Calculated properties

Q: What does r2SCAN give for BaZrSi3O9 (space group P-6c2)?
A: The mass density is 3.78 g/cc, the energy above the lowest-energy combination of other phases is -10 meV per atom and the atomization energy per atom is 6.67 eV atom⁻¹.
When it is measured, the density is 3.82 g/cm³ (bazirite, given as specific gravity).

Q: What does r²SCAN+rVV10 give for phenacite-type Zn2GeO4?
A: The mass density is 4.82 g/cc, the energy above the lowest-energy combination of other phases is 38 meV per atom and the atomization energy per atom is 4.46 eV atom⁻¹.
In experiments on it, the density is 4.82 g/cm³ (hexagonal).